{"formula": "trigonal HgZnBiBr", "sg": "P3m1, trigonal", "case": "lattice parameters set to HgZnBiI values", "xc": "DFT-LDA", "near-Fermi-level density of states (DOS, window half-width ≈ 0.2 eV) [states/eV per atom]": 0.211, "mean Fermi speed [10⁵ m/s]": 4.108}